chalcopyrite ZnGeAs2, In replacing Ge (In_Ge), 1 out of 10 by rev-vdW-DF2 (remark: doubtful: it includes the strain energy of another functional's geometry) => ΔE_sub 0.09 eV
Ca3Pd4Al4 (space group I-42m, No. 121), Pt replacing Pd (Pt_Pd), 1 out of 12 by PBEsol => ΔE_sub -0.55 eV
SrWO4 (space group C2/c, No. 15), Ti replacing W (Ti_W), 1 out of 4 by SOGGA11 (remark: doubtful: it includes the strain energy of another functional's geometry) => ΔE_sub 3.32 eV
B1 MgO, Sn replacing Mg (Sn_Mg), 1 out of 16 by LAK (remark: doubtful: it includes the strain energy of another functional's geometry) => ΔE_sub 7.55 eV
W3MoSe7Te (space group Pm), Cl substituting for Se (site 5 of 7), 1 in 28 by r2SCAN+D3(BJ)+SOC (remark: doubtful: it includes the strain energy of another functional's geometry) => ΔE_sub 1.07 eV
Si2CN4 (space group Pc, No. 7), vanadium replacing Si, 1 out of 8 by SCAN (remark: doubtful: it includes the strain energy of another functional's geometry) => ΔE_sub 1.65 eV
La5CuBi3 (space group P6_3/mcm, No. 193), Co replacing Cu (Co_Cu), 1 out of 4 by SevenNet-l3i5 (machine-learned potential) => ΔE_sub 0.11 eV
NbSn4S8Se2 (space group P-3m1, No. 164), Br replacing Se (Br_Se), 1 out of 6 by HSE06+D3(BJ) (remark: doubtful: the cells may differ in a second way, such as a distortion that only some of them made, so their differences needn't come from the stated change) => ΔE_sub -0.16 eV
MgCu2SiSTe3 (space group Cm, No. 8), Sb replacing Te (Sb_Te) (site 1 of 2), 1 out of 12 by r2SCAN => ΔE_sub 1.26 eV
wurtzite ZnTe, Mg replacing Zn (Mg_Zn), 1 out of 18 by LDA => ΔE_sub -0.66 eV
RbKAuBi (space group Ama2, No. 40), Te replacing Bi (Te_Bi), 1 out of 8 by r2SCAN (remark: doubtful) => ΔE_sub -0.46 eV
cubic CaF2, Zr replacing Ca (Zr_Ca), 1 out of 8 by HSE06 (remark: doubtful: it includes the strain energy of another functional's geometry) => ΔE_sub 3.97 eV